Calculated properties

r2SCAN, from the optical spectrum gives Heusler Pd2TiIn a plasma energy of the free electrons of 3.90 eV.
r2SCAN, from the optical spectrum predicts that O6 Ta2 Y1 (Pmn2_1, orthorhombic) has a plasma energy of the free electrons of 2.92 eV.
r2SCAN, from the optical spectrum predicts that Si6 Ta2 W1 (C222, orthorhombic) has a plasma energy of the free electrons of 2.89 eV.
r2SCAN+rVV10, from the optical spectrum gives Li1 Sn1 (Pm-3m, cubic) a plasma energy of the free electrons of 9.25 eV.
r2SCAN, from the optical spectrum predicts that Bi2 O6 Rb1 Sr1 (P4/mmm, tetragonal) has a plasma energy of the free electrons of 3.54 eV.
r2SCAN, from the optical spectrum gives Bi2 O5 Rb2 (Pbam, orthorhombic) a plasma energy of the free electrons of 3.28 eV.
r2SCAN, from the optical spectrum predicts that As1 C1 V3 (Cmcm, orthorhombic) has a plasma energy of the free electrons of 3.48 eV.
r2SCAN, from the optical spectrum predicts that Al2 Mg1 Ni1 (Cmcm, orthorhombic) has a plasma energy of the free electrons of 5.92 eV.
r2SCAN, from the optical spectrum predicts that B2 Co3 Lu1 (P6/mmm, hexagonal) has a plasma energy of the free electrons of 3.51 eV.
r2SCAN+rVV10, from the optical spectrum predicts that BaThTe4 (Cmcm) has a plasma energy of the free electrons of 3.97 eV.
r2SCAN+rVV10, from the optical spectrum predicts that K2Cu3S3 (P-62m) has a plasma energy of the free electrons of 2.97 eV.
r2SCAN, from the optical spectrum gives As1 Pt1 Zn1 (F-43m, cubic) a plasma energy of the free electrons of 6.25 eV.
r2SCAN, from the optical spectrum predicts that As1 Ba1 Pt1 (P-6m2, hexagonal) has a plasma energy of the free electrons of 4.41 eV.
r2SCAN+rVV10, from the optical spectrum gives Bi2 Cd2 Rb1 (I4/mmm, tetragonal) a plasma energy of the free electrons of 3.25 eV.
r2SCAN+rVV10, from the optical spectrum predicts that In1 Sb2 Te1 (R-3m, rhombohedral) has a plasma energy of the free electrons of 8.41 eV.
r2SCAN+rVV10, from the optical spectrum gives Ca2 Cu1 P2 Pt1 (P-6m2, hexagonal) a plasma energy of the free electrons of 4.10 eV.
r2SCAN+rVV10, from the optical spectrum gives Bi3 K1 Na2 (Pmmm, orthorhombic) a plasma energy of the free electrons of 5.41 eV.
PBEsol, from the optical spectrum gives CaY2Te3 (Immm) (wavelength: 633, thickness: 200) a plasma energy of the free electrons of 4.44 eV.
r2SCAN, from the optical spectrum gives Ga1 Li1 Mg1 (Cmcm, orthorhombic) a plasma energy of the free electrons of 6.53 eV.
r2SCAN+rVV10, from the optical spectrum gives C5 Zn1 (P-3m1, trigonal) a plasma energy of the free electrons of 3.82 eV.
r2SCAN, from the optical spectrum predicts that Bi1 Li2 Pb1 (Fm-3m, cubic) has a plasma energy of the free electrons of 8.45 eV.
r2SCAN+rVV10, from the optical spectrum gives Ba1 Mo3 Te3 (P6_3/m, hexagonal) (wavelength: 633, thickness: 10) a plasma energy of the free electrons of 2.43 eV.
PBEsol, from the optical spectrum gives Mg1 Si3 Sr1 (I4mm, tetragonal) (wavelength: 300, thickness: 10) a plasma energy of the free electrons of 6.21 eV.
r2SCAN, from the optical spectrum gives Ca1 Cd1 Mg1 (Amm2, orthorhombic) a plasma energy of the free electrons of 3.90 eV.